First-principles data

1. rutile TiO2 (P42/mnm), Cu on Ti's site, charge +2, spin 5/2, about C1 symmetry, nucleus: Ti with 6 O at 1.82 to 2.13 Å, 3.19 Å from the atom with the most spin: HSE06 (remark: hardly checked against measurements for such a metal; a lower, rearranged state exists) A_iso(⁴⁷Ti) 1.54 MHz, ⁴⁷Ti anisotropic hyperfine coupling b (A∥ = a + 2b) -0.05 MHz